First-principles data

compound  theory  remark  result
InxAl1−xP (x = 0.8125)/GaP1−xSbx (x = 0.4375), (001) orientation, at the in-plane lattice constant of Al0.0625Ga0.9375As  HSE06+SOC  -  electron barrier from the first layer into the second 0.265 eV; hole barrier from the first layer into the second -0.792 eV; theoretical first layer's gap 1.87 eV; theoretical second layer's gap 1.35 eV
GaAs1−xSbx (x = 0.8125)/InP, (110) orientation, at the in-plane lattice constant of In0.9375Ga0.0625P  HSE06+SOC  -  electron barrier from the first layer into the second -0.315 eV; hole barrier from the first layer into the second 1.14 eV; theoretical first layer's gap 0.575 eV; theoretical second layer's gap 1.40 eV
GaP1−xSbx (x = 0.4375)/GaP, (001) orientation, at the in-plane lattice constant of GaAs0.75P0.25  HSE06+SOC  -  electron barrier from the first layer into the second -0.193 eV; hole barrier from the first layer into the second 0.732 eV; theoretical first layer's gap 1.22 eV; theoretical second layer's gap 1.76 eV
β-Al0.25In0.25Ga1.5O3/β-Al0.5In0.25Ga1.25O3 on β-Al0.25In0.25Ga1.5O3(−201)  a dielectric-dependent hybrid+SOC  -  electron barrier from the first layer into the second 0.172 eV; theoretical first layer's gap 4.95 eV; theoretical second layer's gap 5.07 eV
LaScO3/YScO3, (001) orientation, at the in-plane lattice constant of KTaO3  a dielectric-dependent hybrid+SOC  this method failed a lab check: barrier for electrons  electron barrier from the first layer into the second 0.354 eV
Zn0.5625Cd0.4375Se/Zn0.6875Cd0.3125S0.3125Se0.6875 on Zn0.625Cd0.375Se(001)  HSE06+SOC  -  electron barrier from the first layer into the second 0.132 eV; hole barrier from the first layer into the second 0.0759 eV; theoretical first layer's gap 1.80 eV; theoretical second layer's gap 2.01 eV
In0.375Ga0.625As0.3125P0.6875/In0.5Ga0.5As0.3125P0.6875, (001) orientation, at the in-plane lattice constant of GaAs  HSE06+SOC  -  electron barrier from the first layer into the second -0.0395 eV; hole barrier from the first layer into the second -0.0354 eV; theoretical first layer's gap 1.61 eV; theoretical second layer's gap 1.54 eV
LaScO3/KNbO3 on GdScO3(001)  a dielectric-dependent hybrid+SOC  this method failed a lab check: barrier for electrons  electron barrier from the first layer into the second -3.27 eV